{"formula": "Ce substituting for Hf at the 180° domain wall on (010) in ferroelectric orthorhombic (Pca2_1) Hf0.5Zr0.5O2", "case": "tetragonal distortion pattern retained, polar layers in registry, cations ordered in alternating (001) planes, q = 0, defect at fractional coordinates (0, 0, 0) of the nonpolar parent, 53 Å² of wall per defect, wall migration without O atoms leaving their cation tetrahedra", "xc": "HSE06 on r²SCAN+rVV10 geometries", "remark": "not checked against measurements", "barrier for the same area of wall without the defect [eV]": 0.145}
{"formula": "amorphous In-Zn oxide (In:Zn = 2:1)", "case": "O atom (bonded to 3 In and 1 Zn; 3.63 Å from the defect) at an O vacancy (charge +2; the missing O was bonded to 2 In and 2 Zn; nearest metals Zn at 2.1 Å, In at 2.4 Å, Zn at 2.5 Å, In at 2.7 Å and In at 3.2 Å)", "xc": "HSE06 on r²SCAN geometries", "remark": "such values missed their lab check; a learned potential made the glass", "quadrupole coupling C_Q of ¹⁷O [MHz]": -1.83}
{"formula": "amorphous Si2N2O", "case": "reaction Si-O + H2S → Si-SH + H-O of one molecule with one Si-O bond, at one 1.63 Å bond picked for a low transition state and for a low product, with the attacked Si bonded to 3 O and 1 N, and the leaving O to 2 Si at an angle of 120° to the bond", "xc": "transition-state theory on r²SCAN+rVV10", "remark": "not checked against measurements; a learned potential made the glass; the attacked bond doesn't fully break; no tunnelling or back reaction", "log10 of the prefactor in s⁻¹ (including the zero-point term, 900 °C)": 13.0}
{"formula": "bare Cu(111)", "case": "one impact of a neutral 25 eV Kr atom, incident along the normal, on a line that passes 0.71 Å from Cu at the top and 1.90 Å from Cu at the top, slab at 0 K, at the moment of the greatest force on the projectile", "xc": "r²SCAN molecular dynamics", "remark": "one trajectory, not a mean", "force on the projectile [eV/Å]": 38.2, "distance from the projectile to the nearest Cu atom [Å]": 1.61, "depth of the projectile (below the host's highest atom, negative above it) [Å]": -1.22, "kinetic energy of the projectile [eV]": 9.23}
{"formula": "Pb adatom on freestanding 1H-MoS2 (monolayer) with one Mo atom substituted by Re", "xc": "r²SCAN+rVV10", "remark": "this method missed its lab check", "binding energy (at its deepest site, against the free atom, positive if bound) [eV]": 1.14, "energy relative to the free atom (at the transition state for passing through) [eV]": 5.17, "energy relative to bulk Pb (at its deepest site) [eV]": 1.97, "energy relative to bulk Pb (at the transition state for passing through) [eV]": 8.27, "energy relative to an adatom on the pristine sheet (at its deepest site) [eV]": -0.02, "energy relative to an adatom on the pristine sheet (at the transition state for passing through) [eV]": 6.28}
{"formula": "Ge", "case": "(Al_Ge + P_Ge) complex, at the measured lattice, charge 0, C3v symmetry, local vibrational mode: the 3rd highest of 3, 2-fold degenerate", "xc": "r2SCAN", "share of the mode's kinetic energy (on the defect's P)": 0.73, "share of the mode's kinetic energy (on a Ge 2.41 Å from the defect's P, the highest in share of 3 such)": 0.06, "share of the mode's kinetic energy (on a Ge 2.41 Å from the defect's P, the 2nd highest in share of 3 such)": 0.06, "share of the mode's kinetic energy (on a Ge 2.41 Å from the defect's P, the 3rd highest in share of 3 such)": 0.06, "share of the mode's kinetic energy (on the defect's Al)": 0.03}
{"formula": "single germanium adatom on a bare TaC(100) surface", "xc": "r²SCAN+rVV10", "remark": "this method missed its lab check on barriers", "hopping diffusion barrier in the easiest direction [eV]": 0.567}
{"formula": "third transition state in the aqueous cleavage of the Si-O bond of Si(CF3)(OH)2-OSiH3 (a cluster model of a low-k film or a silane's monolayer) by HF with H3O⁺", "case": "3 further explicit waters, etchant at 1 mol/L, its parts already together, associative path; at this point: Si-O breaks", "xc": "ωB97M-V/SMD//B3LYP-D4", "Si-O Wiberg bond order (bond to the leaving group)": 0.20, "intrinsic atomic orbital charge on the central Si [e]": 1.80, "intrinsic atomic orbital charge on the leaving O [e]": -0.86}
{"formula": "the reaction NH3* + O* → NH2* + OH* on Al/Ru-terminated RuAl(110)", "xc": "r²SCAN+rVV10//rev-vdW-DF2", "remark": "not checked against measurements; the slab's lower magnetic state isn't used", "reaction energy (each species adsorbed separately) [eV]": 0.44}
{"formula": "Pd substituted for one Mo atom 2.3 Å beneath the Mo/Si-terminated tetragonal MoSi2(110) surface", "xc": "rev-vdW-DF2", "remark": "this method missed its lab check on pure metals", "substitution energy (Pd taken from solid Pd, Mo returned to solid Mo) [eV]": 1.60, "segregation energy (from the like site 4.6 Å deep, negative if this site is favored) [eV]": -0.39}
{"formula": "(101)-oriented alpha-cristobalite SiO2 with 4.9 Q3 Si-OH surface sites per nm²", "case": "band of the torsion of OH bonded to Si (mixed with the bend of OH bonded to Ta; the higher in wavenumber of 2 such; one mode per cell) at the reacting site before the step Ta-O-H* + HfCl4 → Ta-O-HfCl3* + HCl (earlier: TaCl5 binds at O-H and loses Cl as HCl, then H2O replaces the grafted group's Cl with OH, releasing HCl (four times)), simulation cell of 1.6 nm²", "xc": "r²SCAN+rVV10", "share of the named motion in the band [%]": 65}
{"formula": "amorphous SiO_x network with stoichiometry x = 1.5 (represented by Si44O66)", "case": "one He atom, at one cell's bottleneck, in a ring of 7 Si and 7 O atoms, centred 2.3 Å from the nearest atom of the undisturbed glass, closest contact He to O 2.42 Å", "xc": "r²SCAN+rVV10", "remark": "the glass is a bond-switching model", "length of the hop over the barrier [Å]": 4.9, "largest net move of an atom of the glass in the hop over the barrier [Å]": 0.1, "barrier of that single hop from its shallower side (at coarser settings) [eV]": 0.05, "barrier of that single hop from its deeper side (at coarser settings) [eV]": 0.20}
{"formula": "(-111) face of monoclinic-phase HfO2 hydroxylated to 2.3 terminal and 2.3 bridging OH nm⁻² with 2.3 coadsorbed H2O nm⁻²", "case": "adsorbed product of the step O-H* + Sn(NMe2)4 → O-Sn(NMe2)3* + HNMe2, surface concentration Γ = 0.76 nm⁻²", "xc": "r²SCAN on r²SCAN+rVV10 geometries", "remark": "the product may have lower forms", "shift of the vacuum level by the adsorbate (relative to the adsorbate-free surface) [eV]": -0.12}
{"formula": "single Ta atom adsorbed at an A-type, square-microfaceted step of Hf(0001)", "xc": "transition-state theory on PBEsol", "remark": "the same calculation in r2SCAN+rVV10 missed its lab check on barriers; functionals disagree on its spin; only a scale, as the barrier is under 3 kT", "rate per path of hopping on the terrace (400 °C) [s⁻¹]": 8.7e+10}
{"formula": "a-Ga2O3", "case": "Ga atom (bonded to 5 O; 3.78 Å from the defect) at interstitial H (charge -1; as a hydroxyl; nearest metals Ga at 2.4 Å, Ga at 2.5 Å, Ga at 2.7 Å, Ga at 2.7 Å and Ga at 2.8 Å)", "xc": "r2SCAN", "remark": "not checked against measurements; a learned potential made the glass; metals trap two of the electrons; without the cell's charged background, about 0.2 eV higher per unit of positive charge; with the core hole its sign may differ", "initial-state Ga 1s binding-energy shift (relative to its element's mean in the defect-free film) [eV]": 0.04, "initial-state Ga 1s binding-energy shift (relative to the same atom without the defect) [eV]": -0.04}
{"formula": "parallel bilayer of CdI2-type PbBr2 sliding from AbC AbC to AbC BcA stacking", "case": "stacking listed bottom to top, anions in uppercase", "xc": "LDA", "remark": "not checked against measurements", "lattice constant (fixed at the lone layer's) [Å]": 4.282, "sliding barrier (out of AbC AbC stacking) [meV per unit cell]": 22.09, "sliding barrier per area (out of AbC AbC stacking) [meV/Å²]": 1.391, "sliding barrier (out of AbC BcA stacking) [meV per unit cell]": 19.65, "peak interlayer shear stress (out of AbC AbC stacking) [MPa]": 297}
{"formula": "a-InGaZnO (In:Ga:Zn = 1:4:1)", "case": "O atom (bonded to 2 Ga and 1 Zn at 1.86 to 1.97 Å), sample 7, generated by quenching, no defect introduced", "xc": "HSE06 on r²SCAN geometries", "remark": "such values missed their lab check; a learned potential made the glass", "quadrupole coupling C_Q of ¹⁷O [MHz]": 4.16}
{"formula": "zinc oxide (ZnO)", "case": "Rh_Zn, charge +2, spin 1/2, about Cs symmetry, nucleus: Zn with 4 O at 1.92 to 2.09 Å, 3.0 Å from the atom with the most spin, mean of 2 alike", "xc": "HSE06", "remark": "the isotropic part lacks core polarization", "isotropic ⁶⁷Zn hyperfine coupling a [MHz]": -2.05, "axial ⁶⁷Zn hyperfine coupling b (A∥ = a + 2b) [MHz]": 0.14}
{"formula": "aqueous conversion of [Y(C2H6O7P2)(H2O)7]⁺ (capped square antiprismatic, singlet, ligand bound by 2 phosphoryl O, protonated at alcohol O and phosphoryl O ×2) to [Y(C2H6O7P2)(H2O)6]⁺ (square antiprismatic, singlet, ligand bound by 2 phosphoryl O, protonated at alcohol O and phosphoryl O ×2)", "case": "balanced by liquid water; ligand, in any protonation state: 1-hydroxyethane-1,1-diphosphonate", "xc": "PBE0-D3(BJ)/SMD//B3LYP-D4 with no outer waters", "remark": "not checked against measurements", "standard Gibbs energy change at 25 °C [kJ/mol]": -17.0}
{"formula": "HfS2 (P-3m1) with Ta on 11.1% of the Hf sites (1.7×10²¹ cm⁻³)", "case": "bulk layered crystal, periodic array of neutral dopants, at the undoped r2SCAN+rVV10 lattice, no spin-orbit coupling", "xc": "r²SCAN on r²SCAN+rVV10 geometries", "remark": "the same calculation in HSE06 missed its lab check; the mass is rough, as the band is strongly mixed", "optical effective mass of the electrons [m_e]": 0.757, "unscreened plasma energy [eV]": 1.74}
{"formula": "dissociation of adsorbed SiH3Cl into SiH2Cl* and H* on Si-terminated Mo3Si(110) bearing 3.7 N(CH3)2 per nm²", "case": "A = 1.35 nm²", "xc": "optB88-vdW//rev-vdW-DF2", "remark": "the same calculation in rev-vdW-DF2 missed its lab check on clean surfaces' barriers; the layer rearranges into a higher form than its reference, and a lower one may exist; the search may have missed a lower arrangement of the layer", "reverse activation barrier from the separately adsorbed products [eV]": 0.12, "energy of the transition state relative to the gas-phase reactant [eV]": -0.89, "energy of the transition state less that on the clean surface, both relative to the gas [eV]": 0.38}
{"formula": "amorphous Ta50N32O18 with one Ta atom replaced by Pt", "case": "mean of the per-site values", "xc": "RPBE on r²SCAN geometries", "remark": "not checked against measurements; a learned potential made the glass", "substitution energy (against bulk Pt and bulk Ta) [eV]": 0.85}
{"formula": "amorphous Ta2O5 with 4.7 OH per nm²", "case": "etch step *Ta + *OH + HF(g) + H2O(g) → *Ta-F + H2O(g) + H2O(g) (HF turning OH into H2O, with H2O as the proton's relay), at a site with one Ta that starts bonded to O at 1.88, O at 1.89, O at 1.90, O at 1.91 and O at 2.05 Å, 1.27 nm² cell", "xc": "rev-vdW-DF2//r²SCAN+rVV10", "remark": "not checked against measurements; one patch of a glass that a learned potential made; the saddle may be that of another motion; the surface is metastable, as it has a lower form", "activation barrier (from the adsorbed state) [eV]": 0.36, "transition-state energy (relative to the separated reactants) [eV]": -1.11, "reverse barrier (from the adsorbed products) [eV]": 0.76}
{"formula": "amorphous ternary oxide containing indium and gallium in a mole ratio of 1 to 2", "case": "O atom (neighbours Ga at 1.85 Å (which has 5 O), Ga at 1.93 Å (5 O), In at 2.18 Å (5 O)), defect-free, melt-quenched sample 1, broadened by 1 eV, energy scale aligned to the experimental peak of ZnO", "xc": "r²SCAN with a full core hole", "remark": "such values missed their lab check; a learned potential made the glass", "onset of the O K-edge absorption (where the cross-section reaches 0.25 Mb) [eV]": 532.33, "centroid of the O K-edge absorption (over 528 to 548 eV) [eV]": 538.69, "peak energy of the O K-edge absorption (1st of 3 peaks) [eV]": 535.1, "peak energy of the O K-edge absorption (2nd of 3 peaks) [eV]": 540.2, "peak energy of the O K-edge absorption (3rd of 3 peaks) [eV]": 545.7}